Ge substituting for As (site 2 of 4) in Mn4As6S3 (R3m) (1 in 12) was studied in AM05, where its N(E) within ~0.4 eV of EF equals 0.479 states/eV per atom.

Aluminum substituting for gallium (AlGa) in Hf2FeIr2CoGa2 (P-4m2) (Al doping level: 12.5%) was studied in DFT (PBEsol), where its N(E) within ~0.4 eV of EF equals 0.426 states/eV per atom, its spin polarisation in the vicinity of the Fermi level equals 3.09 %, its M_tot per cell equals 3.401 μB and its largest local spin magnetic moment μ_spin equals 0.977 μB.

Within PET-OMAD-S (machine-learned potential), LaYPt2 (Amm2) is found to have a volume per atom of 23.0 Å3/atom.

Lithium substituting for magnesium (LiMg) (next to 2 Au, 8 Mg and 2 Pd) in Mg8PdAu2 (Immm) (1/32 substitution) was studied in r2SCAN meta-GGA, where its N(E) within ~0.4 eV of EF equals 0.327 states/eV per atom.

Within HSE06 hybrid DFT, the (001) MgY4Te5 surface (I4/m) (9.1 Å thin film) is found to have a calculated electronic band gap of 0.00 eV.

Barium substituting for cesium (BaCs) in Cs2ZnPo2 (C2/c) (1/12 substitution) was studied in r2SCAN+D4 (remark: doubtful: the moment doesn't fit the electron count, so bands are partly filled on this k-mesh), where its M_tot per cell equals 0.778 μB and its largest local spin magnetic moment μ_spin equals 0.192 μB.

A neutral copper vacancy (VCu) in RuPt2CuAl2 (P-4m2) (24-site supercell) was studied in r2SCAN meta-GGA, where its N(E) within ~0.4 eV of EF equals 0.681 states/eV per atom.

Ta2NbW3 (Cmmm) was studied in DFT-LDA, where its N(E) within ~0.4 eV of EF equals 0.711 states/eV per atom.

Within DFT-LDA, ZrAl2Si (I4/mmm) is found to have a N(E) within ~0.2 eV of EF of 0.433 states/eV per atom and a mean Fermi velocity ⟨vF⟩ of 5.057 10⁵ m/s.

Within vdW-DF-C09, Cd2Zn5S5Se2 (R3m) (remark: doubtful: it includes the strain energy of another functional's geometry) is found to have a formation enthalpy of -0.75 eV atom⁻¹.

Within PET-OMAD-S (machine-learned potential), zinc substituting for indium (ZnIn) (next to 12 Cu, 3 Hf and 1 In) in HfCu8In3 (Cm) (1/9 substitution) is found to have a substitution energy of -0.03 eV.

Within LAK, iridium substituting for silicon (IrSi) (site 5 of 5) in SiC (P3m1) (1/20 substitution) (remark: doubtful: it includes the strain energy of another functional's geometry) is found to have a substitution energy of 4.43 eV.

Within DFT (PBEsol), SrSbO2Cl (P21/m) is found to have a speed of sound (shear waves, polycrystal) of 2.031 km s⁻¹ and a θD^el of 245.3 K.

The (001) surface of MgV4S8 (F-43m) (9.7 Å film) was studied in DFT-LDA, where its magnetic moment per atom equals 0.44 μB per atom.

the (100) SrZn2Al5 surface (Immm) (10.4 Å thin film) was studied in r2SCAN meta-GGA, where its N(E) within ~0.2 eV of EF equals 0.329 states/eV per atom.

Sulfur substituting for oxygen (SO) (next to 2 Ru) in Ba3ZrRu2O9 (P63/mmc) (1/18 substitution) was studied in HSE06 hybrid DFT (remark: doubtful: the cell isn't fully relaxed), where its substitution energy equals 1.89 eV.